Task: estimate the G0W0@ωB97X-D3(BJ)//ωB97X-D3(BJ) result for gaseous Ru(CO)3 (name: tricarbonylruthenium) (remark: not checked against measurements).
Answer: binding energy of occupied level 7, counted from the highest, with levels of like energy grouped 15.9 eV, binding energy of occupied level 8, counted from the highest, with levels of like energy grouped 16.1 eV, binding energy of occupied level 9, counted from the highest, with levels of like energy grouped 16.2 eV, binding energy of occupied level 10, counted from the highest, with levels of like energy grouped 18.8 eV, binding energy of occupied level 11, counted from the highest, with levels of like energy grouped 19.1 eV and binding energy of occupied level 12, counted from the highest, with levels of like energy grouped 34.6 eV

Task: estimate the G0W0@ωB97X-D3(BJ)//ωB97X-D3(BJ) result for gaseous Ti(NHMe)(OMe)3 (name: trimethoxo(methylamido)titanium) (remark: not checked against measurements).
Answer: binding energy of occupied level 7, counted from the highest, with levels of like energy grouped 11.8 eV, binding energy of occupied level 8, counted from the highest, with levels of like energy grouped 14.1 eV, binding energy of occupied level 9, counted from the highest, with levels of like energy grouped 14.6 eV, binding energy of occupied level 10, counted from the highest, with levels of like energy grouped 15.0 eV, binding energy of occupied level 11, counted from the highest, with levels of like energy grouped 15.0 eV and binding energy of occupied level 12, counted from the highest, with levels of like energy grouped 15.2 eV

Task: estimate the G0W0@ωB97X-D3(BJ)//ωB97X-D3(BJ) result for gaseous Mn(MeCp)(CO)2 (name: dicarbonyl(methylcyclopentadienyl)manganese) (remark: not checked against measurements; a ground state's spin is unsure).
Answer: binding energy of occupied level 7, counted from the highest, with levels of like energy grouped 9.2 eV, binding energy of occupied level 8, counted from the highest, with levels of like energy grouped 9.2 eV, binding energy of occupied level 9, counted from the highest, with levels of like energy grouped 9.8 eV, binding energy of occupied level 10, counted from the highest, with levels of like energy grouped 12.9 eV, binding energy of occupied level 11, counted from the highest, with levels of like energy grouped 13.6 eV and binding energy of occupied level 12, counted from the highest, with levels of like energy grouped 14.0 eV

Task: estimate the G0W0@ωB97X-D3(BJ)//ωB97X-D3(BJ) result for gaseous BH2(iPr) (name: isopropylborane).
Answer: binding energy of occupied level 7, counted from the highest, with levels of like energy grouped 16.8 eV and binding energy of occupied level 8, counted from the highest, with levels of like energy grouped 20.0 eV

Task: estimate the G0W0@ωB97X-D3(BJ)//ωB97X-D3(BJ) result for gaseous SeCl(SMe) (name: chloro(methanethiolato)selenium).
Answer: binding energy of occupied level 7, counted from the highest, with levels of like energy grouped 14.2 eV, binding energy of occupied level 8, counted from the highest, with levels of like energy grouped 15.5 eV and binding energy of occupied level 9, counted from the highest, with levels of like energy grouped 19.6 eV

Q: What does G0W0@ωB97X-D3(BJ)//ωB97X-D3(BJ) give for gaseous BCl(OH2) (name: aquachloroboron) (remark: not checked against measurements)?
A: The binding energy of occupied level 7, counted from the highest, with levels of like energy grouped is 27.6 eV and the binding energy of occupied level 8, counted from the highest, with levels of like energy grouped is 31.5 eV.

Q: What does G0W0@ωB97X-D3(BJ)//ωB97X-D3(BJ) give for gaseous V(NtBu)Cl3 (name: (tert-butylimido)trichlorovanadium) (remark: not checked against measurements)?
A: The binding energy of occupied level 7, counted from the highest, with levels of like energy grouped is 13.2 eV, the binding energy of occupied level 8, counted from the highest, with levels of like energy grouped is 13.3 eV, the binding energy of occupied level 9, counted from the highest, with levels of like energy grouped is 13.5 eV, the binding energy of occupied level 10, counted from the highest, with levels of like energy grouped is 13.9 eV, the binding energy of occupied level 11, counted from the highest, with levels of like energy grouped is 14.7 eV and the binding energy of occupied level 12, counted from the highest, with levels of like energy grouped is 16.0 eV.

Task: estimate the G0W0@ωB97X-D3(BJ)//ωB97X-D3(BJ) result for gaseous SiCl3(NEt2) (name: trichloro(diethylamino)silane).
Answer: binding energy of occupied level 7, counted from the highest, with levels of like energy grouped 12.9 eV, binding energy of occupied level 8, counted from the highest, with levels of like energy grouped 13.5 eV, binding energy of occupied level 9, counted from the highest, with levels of like energy grouped 13.5 eV, binding energy of occupied level 10, counted from the highest, with levels of like energy grouped 14.0 eV, binding energy of occupied level 11, counted from the highest, with levels of like energy grouped 14.1 eV and binding energy of occupied level 12, counted from the highest, with levels of like energy grouped 14.4 eV

Q: What does G0W0@ωB97X-D3(BJ)//ωB97X-D3(BJ) give for gaseous CrO2(OEt)2 (name: diethoxodioxochromium) (remark: not checked against measurements)?
A: The binding energy of occupied level 7, counted from the highest, with levels of like energy grouped is 13.8 eV, the binding energy of occupied level 8, counted from the highest, with levels of like energy grouped is 14.0 eV, the binding energy of occupied level 9, counted from the highest, with levels of like energy grouped is 14.1 eV, the binding energy of occupied level 10, counted from the highest, with levels of like energy grouped is 14.4 eV, the binding energy of occupied level 11, counted from the highest, with levels of like energy grouped is 14.7 eV and the binding energy of occupied level 12, counted from the highest, with levels of like energy grouped is 15.0 eV.

Task: estimate the G0W0@ωB97X-D3(BJ)//ωB97X-D3(BJ) result for gaseous CoHF2 (name: difluorohydridocobalt) (remark: not checked against measurements).
Answer: binding energy of occupied level 7, counted from the highest, with levels of like energy grouped 14.2 eV, binding energy of occupied level 8, counted from the highest, with levels of like energy grouped 14.5 eV, binding energy of occupied level 9, counted from the highest, with levels of like energy grouped 14.7 eV, binding energy of occupied level 10, counted from the highest, with levels of like energy grouped 14.9 eV, binding energy of occupied level 11, counted from the highest, with levels of like energy grouped 15.0 eV and binding energy of occupied level 12, counted from the highest, with levels of like energy grouped 15.1 eV

Q: What does G0W0@ωB97X-D3(BJ)//ωB97X-D3(BJ) give for gaseous Nb(NH2)3 (name: triamidoniobium) (remark: not checked against measurements)?
A: The binding energy of occupied level 7, counted from the highest, with levels of like energy grouped is 15.6 eV, the binding energy of occupied level 8, counted from the highest, with levels of like energy grouped is 16.0 eV, the binding energy of occupied level 9, counted from the highest, with levels of like energy grouped is 25.3 eV, the binding energy of occupied level 10, counted from the highest, with levels of like energy grouped is 25.6 eV and the binding energy of occupied level 11, counted from the highest, with levels of like energy grouped is 38.8 eV.

Task: estimate the G0W0@ωB97X-D3(BJ)//ωB97X-D3(BJ) result for gaseous ClF2 (name: chlorine difluoride) (remark: not checked against measurements).
Answer: binding energy of occupied level 7, counted from the highest, with levels of like energy grouped 16.2 eV, binding energy of occupied level 8, counted from the highest, with levels of like energy grouped 16.5 eV, binding energy of occupied level 9, counted from the highest, with levels of like energy grouped 17.2 eV, binding energy of occupied level 10, counted from the highest, with levels of like energy grouped 17.9 eV, binding energy of occupied level 11, counted from the highest, with levels of like energy grouped 19.2 eV and binding energy of occupied level 12, counted from the highest, with levels of like energy grouped 19.7 eV

Q: What does G0W0@ωB97X-D3(BJ)//ωB97X-D3(BJ) give for gaseous WF5(NH2) (name: amidopentafluorotungsten) (remark: not checked against measurements)?
A: The binding energy of occupied level 7, counted from the highest, with levels of like energy grouped is 16.8 eV, the binding energy of occupied level 8, counted from the highest, with levels of like energy grouped is 17.5 eV, the binding energy of occupied level 9, counted from the highest, with levels of like energy grouped is 18.0 eV, the binding energy of occupied level 10, counted from the highest, with levels of like energy grouped is 18.9 eV, the binding energy of occupied level 11, counted from the highest, with levels of like energy grouped is 18.9 eV and the binding energy of occupied level 12, counted from the highest, with levels of like energy grouped is 28.1 eV.

Q: What does G0W0@ωB97X-D3(BJ)//ωB97X-D3(BJ) give for gaseous CH2CN (name: cyanomethyl radical) (remark: not checked against measurements)?
A: The binding energy of occupied level 7, counted from the highest, with levels of like energy grouped is 17.0 eV, the binding energy of occupied level 8, counted from the highest, with levels of like energy grouped is 18.2 eV, the binding energy of occupied level 9, counted from the highest, with levels of like energy grouped is 24.4 eV, the binding energy of occupied level 10, counted from the highest, with levels of like energy grouped is 25.3 eV and the binding energy of occupied level 11, counted from the highest, with levels of like energy grouped is 28.7 eV.

Q: What does G0W0@ωB97X-D3(BJ)//ωB97X-D3(BJ) give for gaseous IrF(NH2) (name: amidofluoroiridium) (remark: not checked against measurements; a ground state's spin is unsure)?
A: The binding energy of occupied level 7, counted from the highest, with levels of like energy grouped is 14.3 eV, the binding energy of occupied level 8, counted from the highest, with levels of like energy grouped is 15.0 eV, the binding energy of occupied level 9, counted from the highest, with levels of like energy grouped is 17.2 eV, the binding energy of occupied level 10, counted from the highest, with levels of like energy grouped is 18.1 eV, the binding energy of occupied level 11, counted from the highest, with levels of like energy grouped is 27.8 eV and the binding energy of occupied level 12, counted from the highest, with levels of like energy grouped is 35.4 eV.

Q: What does G0W0@ωB97X-D3(BJ)//ωB97X-D3(BJ) give for gaseous NbO(NH2)3 (name: triamidooxoniobium) (remark: not checked against measurements; a structure keeps a stray imaginary mode)?
A: The binding energy of occupied level 7, counted from the highest, with levels of like energy grouped is 25.8 eV and the binding energy of occupied level 8, counted from the highest, with levels of like energy grouped is 26.2 eV.